HSE06 gives La incorporated on the Hf sublattice complexed with F incorporated on the O sublattice in HfO₂ (space group Pca2₁) (charge -1, spin 1/2, on the O site with 3 Hf at a mean 2.10 Å, about C1 symmetry, nucleus: Hf with 7 O at 2.06 to 2.22 Å, 3.36 Å from the atom with the most spin) (remark: this charge is never the stable one; the electron may be partly the host's own) a spin density integrated over the atom's Voronoi cell of 0.018 electrons, a spin-up minus spin-down s occupation in the atom's PAW sphere of 0.001 electrons, a PAW-sphere p spin population of the atom of 0.001 electrons and a d contribution to the site's PAW-sphere spin magnetisation of 0.017 electrons.
HSE06 predicts that B on C's site next to B on C's site in 3C-SiC (space group F-43m) (3C polytype, charge +1, spin 1/2, about Cs symmetry, nucleus: Si with 2 C at 1.83 to 1.84 Å and 2 B at 1.98 Å, 1.98 Å from the atom with the most spin) (remark: probably depends on the cell's size) has a spin density integrated over the atom's Voronoi cell of -0.006 electrons, a spin-up minus spin-down s occupation in the atom's PAW sphere of -0.002 electrons, a PAW-sphere p spin population of the atom of -0.009 electrons and a d contribution to the site's PAW-sphere spin magnetisation of 0.006 electrons.